MoRu₅ (space group Cmmm, No. 65), under 3 GPa pressure
functional: revTPSS
cell volume per atom: 13.6 Å³/atom

Ti₄Ag₃Au₅ (space group I4mm, No. 107), I4mm ordering, 60% unlike pairs
functional: TPSS
remark: doubtful: it includes the strain energy of another functional's geometry
relative energy E_rel (reference: Imm2 ordering): 1.356 meV atom⁻¹

TiNb2Mn3 (space group P4/mmm), +3.6% uniaxial strain along [001]
functional: DFT-LDA
highest spin moment of any atom: 0.000 μB

Cu2InSn (space group Pmmn), started as Pmmn
functional: DFT (PBEsol)
remark: without LO-TO splitting
highest optical phonon frequency at Γ: 241 cm^-1

TaWCo9Cu (space group R3m)
functional: PBEsol+DMFT
largest persistent d-electron local moment in the paramagnet: 0.707 μB
maximum instantaneous local moment of a d shell: 1.559 μB
mass enhancement m*/m: 1.937

Ni₉ZnP₂ (space group P4/mmm, No. 123)
functional: r2SCAN meta-GGA
single-crystal elastic constant C33: 297.2 GPa
single-crystal elastic constant C44: 102.6 GPa
Voigt-Reuss-Hill Poisson ratio ν_VRH: 0.326
aggregate compressional wave velocity VP: 6.190 km s⁻¹
transverse elastic wave velocity in the polycrystal: 3.147 km s⁻¹
Debye temperature derived from elastic moduli: 479.2 K

AlB2-type chromium diboride (space group P6/mmm, No. 191)
functional: DFT (PBEsol)
remark: without LO-TO splitting
highest optical phonon frequency at Γ: 947 cm^-1

Sr2ZrO2S2 (space group I4/mmm)
functional: DFT (PBEsol)
bulk modulus K: 90 GPa

VCd12 (space group Im-3)
functional: PET-OMat-S (machine-learned potential)
formation enthalpy: 0.08 eV per atom

InSiO3 (space group P-31m), -2% uniaxial strain along [1-100]
functional: PET-OMAD-S (machine-learned potential)
cell volume per atom: 13.4 Å³/atom

Ta₇Ni (space group I4/mmm, No. 139), same cell size and shape as V₇Ni
functional: HSE06 hybrid DFT
average DOS within approximately ±0.2 eV of the Fermi level: 0.441 states/eV per atom

C4H6AuF6N2P (space group Pa-3), +2% uniaxial strain along [110]
functional: HLE16
remark: doubtful: the cells may differ in a second way, such as a distortion that only some of them made, so their differences needn't come from the stated change
conduction-band effective mass: 3.69 mₑ